Simulation summary

r2SCAN with spin–orbit coupling predicts that Ag3SF (space group P2_1/c) has a valence-band spin-splitting energy of 0.00 meV, a spin-splitting parameter α of the valence band of 0.00 eV Å, a CB spin splitting of 0.00 meV and a spin-splitting coefficient α for conduction electrons of 0.00 eV Å.

r2SCAN with spin–orbit coupling predicts that KHg2(SO3)Cl3 (space group Cmc21) has a valence-band spin-splitting energy of 5 meV, a spin-splitting parameter α of the valence band of 0.11 eV Å and a CB spin splitting of 0.00 meV.

r2SCAN with spin–orbit coupling gives Sr2(CN2)I2 (space group C2/m) a valence-band spin-splitting energy of 0.00 meV, a spin-splitting parameter α of the valence band of 0.00 eV Å, a CB spin splitting of 0.00 meV and a spin-splitting coefficient α for conduction electrons of 0.00 eV Å.

r2SCAN with spin–orbit coupling predicts that Cd2TlNaO4 (space group I4/mmm) has a valence-band spin-splitting energy of 0.00 meV, a spin-splitting parameter α of the valence band of 0.00 eV Å, a CB spin splitting of 0.00 meV and a spin-splitting coefficient α for conduction electrons of 0.00 eV Å.

r2SCAN with spin–orbit coupling predicts that C21H13BF2N2S (space group P-1) has a valence-band spin-splitting energy of 0.00 meV, a spin-splitting parameter α of the valence band of 0.00 eV Å, a CB spin splitting of 0.00 meV and a spin-splitting coefficient α for conduction electrons of 0.00 eV Å.

r2SCAN with spin–orbit coupling gives GaInN2 (space group I-42d) a valence-band spin-splitting energy of 0.00 meV and a CB spin splitting of 0.00 meV.

r2SCAN with spin–orbit coupling predicts that SnNa2Cs3P3 (space group Cmce) has a valence-band spin-splitting energy of 0.00 meV, a spin-splitting parameter α of the valence band of 0.00 eV Å, a CB spin splitting of 0.00 meV and a spin-splitting coefficient α for conduction electrons of 0.00 eV Å.

r2SCAN with spin–orbit coupling gives Sc2Tl2TeS6 (space group C2/m) a valence-band spin-splitting energy of 0.00 meV, a spin-splitting parameter α of the valence band of 0.00 eV Å, a CB spin splitting of 0.00 meV and a spin-splitting coefficient α for conduction electrons of 0.00 eV Å.

r2SCAN with spin–orbit coupling predicts that pseudowollastonite (CaSiO3) (space group C2/c) has a valence-band spin-splitting energy of 0.00 meV, a spin-splitting parameter α of the valence band of 0.00 eV Å, a CB spin splitting of 0.00 meV and a spin-splitting coefficient α for conduction electrons of 0.00 eV Å.

r2SCAN with spin–orbit coupling gives Rb3OBr (space group Pnma) a valence-band spin-splitting energy of 0.00 meV, a spin-splitting parameter α of the valence band of 0.00 eV Å, a CB spin splitting of 0.00 meV and a spin-splitting coefficient α for conduction electrons of 0.00 eV Å.

r2SCAN with spin–orbit coupling predicts that rubidium dimolybdate (space group Ama2) has a valence-band spin-splitting energy of 0.00 meV and a CB spin splitting of 6 meV.

r2SCAN with spin–orbit coupling gives Na2LaReN4 (space group Pmn21) a valence-band spin-splitting energy of 2 meV and a CB spin splitting of 84 meV.

r2SCAN with spin–orbit coupling gives MgLa4Te7 (space group Cm) a valence-band spin-splitting energy of 7 meV, a spin-splitting parameter α of the valence band of 0.17 eV Å and a CB spin splitting of 0.00 meV.

r2SCAN with spin–orbit coupling predicts that SnCdCa2Br8 (space group P2/m) has a valence-band spin-splitting energy of 0.00 meV, a spin-splitting parameter α of the valence band of 0.00 eV Å, a CB spin splitting of 0.00 meV and a spin-splitting coefficient α for conduction electrons of 0.00 eV Å.

r2SCAN with spin–orbit coupling gives lanthanum heptatantalate (space group P-6c2) a valence-band spin-splitting energy of 0.00 meV and a CB spin splitting of 160 meV.

r2SCAN with spin–orbit coupling predicts that C20H24N6NiO4 (space group P-1) has a valence-band spin-splitting energy of 0.00 meV, a spin-splitting parameter α of the valence band of 0.00 eV Å, a CB spin splitting of 0.00 meV and a spin-splitting coefficient α for conduction electrons of 0.00 eV Å.

r2SCAN with spin–orbit coupling predicts that Tl4TeCl2 (space group I-42d) has a valence-band spin-splitting energy of 0.00 meV and a CB spin splitting of 40 meV.

r2SCAN with spin–orbit coupling gives Rb4Sb2S5 (space group Cm) a valence-band spin-splitting energy of 0.00 meV, a spin-splitting parameter α of the valence band of 0.07 eV Å, a CB spin splitting of 7 meV and a spin-splitting coefficient α for conduction electrons of 0.17 eV Å.

r2SCAN with spin–orbit coupling gives SrGe2S5 (space group Fd-3m) a valence-band spin-splitting energy of 0.00 meV, a spin-splitting parameter α of the valence band of 0.00 eV Å, a CB spin splitting of 0.00 meV and a spin-splitting coefficient α for conduction electrons of 0.00 eV Å.

r2SCAN with spin–orbit coupling gives Al3LaSrO7 (space group Cmm2) a valence-band spin-splitting energy of 0.00 meV and a CB spin splitting of 0.00 meV.

r2SCAN with spin–orbit coupling gives TiCu2S3 (space group Cmc2_1) a valence-band spin-splitting energy of 42 meV and a CB spin splitting of 0.00 meV.

r2SCAN with spin–orbit coupling predicts that K3LiSe2O8 (space group P-3m1) has a valence-band spin-splitting energy of 0.00 meV, a spin-splitting parameter α of the valence band of 0.00 eV Å, a CB spin splitting of 0.00 meV and a spin-splitting coefficient α for conduction electrons of 0.00 eV Å.

r2SCAN with spin–orbit coupling predicts that IrCdRbCl6 (space group P312) has a valence-band spin-splitting energy of 72 meV and a CB spin splitting of 4 meV.

r2SCAN with spin–orbit coupling predicts that Bi2SeS2 (space group Immm) has a valence-band spin-splitting energy of 0.00 meV, a spin-splitting parameter α of the valence band of 0.00 eV Å, a CB spin splitting of 0.00 meV and a spin-splitting coefficient α for conduction electrons of 0.00 eV Å.

r2SCAN with spin–orbit coupling gives CdPb2O2Br2 (space group C2/m) a valence-band spin-splitting energy of 0.00 meV, a spin-splitting parameter α of the valence band of 0.00 eV Å, a CB spin splitting of 0.00 meV and a spin-splitting coefficient α for conduction electrons of 0.00 eV Å.

r2SCAN with spin–orbit coupling gives PaNH2 (space group Pmmn) a valence-band spin-splitting energy of 0.00 meV, a spin-splitting parameter α of the valence band of 0.00 eV Å, a CB spin splitting of 0.00 meV and a spin-splitting coefficient α for conduction electrons of 0.00 eV Å.

r2SCAN with spin–orbit coupling gives Tl3Mg2ZnF9 (space group P-3m1) a valence-band spin-splitting energy of 0.00 meV, a spin-splitting parameter α of the valence band of 0.00 eV Å, a CB spin splitting of 0.00 meV and a spin-splitting coefficient α for conduction electrons of 0.00 eV Å.

r2SCAN with spin–orbit coupling predicts that C30H22 (space group P-1) has a valence-band spin-splitting energy of 0.00 meV, a spin-splitting parameter α of the valence band of 0.00 eV Å, a CB spin splitting of 0.00 meV and a spin-splitting coefficient α for conduction electrons of 0.00 eV Å.

r2SCAN with spin–orbit coupling gives MoLu2O6 (space group I4_1/acd) a valence-band spin-splitting energy of 0.00 meV, a spin-splitting parameter α of the valence band of 0.00 eV Å, a CB spin splitting of 0.00 meV and a spin-splitting coefficient α for conduction electrons of 0.00 eV Å.

r2SCAN with spin–orbit coupling gives barium zinc niobate (space group P-3m1) a valence-band spin-splitting energy of 0.00 meV, a spin-splitting parameter α of the valence band of 0.00 eV Å, a CB spin splitting of 0.00 meV and a spin-splitting coefficient α for conduction electrons of 0.00 eV Å.

r2SCAN with spin–orbit coupling gives LaWN3 (space group C2/c) a valence-band spin-splitting energy of 0.00 meV, a spin-splitting parameter α of the valence band of 0.00 eV Å, a CB spin splitting of 0.00 meV and a spin-splitting coefficient α for conduction electrons of 0.00 eV Å.

r2SCAN with spin–orbit coupling gives Cs2RbCaF5 (space group Immm) a valence-band spin-splitting energy of 0.00 meV, a spin-splitting parameter α of the valence band of 0.00 eV Å, a CB spin splitting of 0.00 meV and a spin-splitting coefficient α for conduction electrons of 0.00 eV Å.